DFT results

Within HSE06, SnO [Pmn2₁] (biaxially strained by +2% in the (001) plane, cell otherwise fixed) is found to have a computed energy gap of 2.23 eV. In experiments on unstrained SnO (P4/nmm), the band gap is 0.7 eV.

Within rev-vdW-DF2, Y3Zn2In [P4/mmm] (remark: doubtful: it includes the strain energy of another functional's geometry) is found to have a ΔHf of -0.45 eV/atom.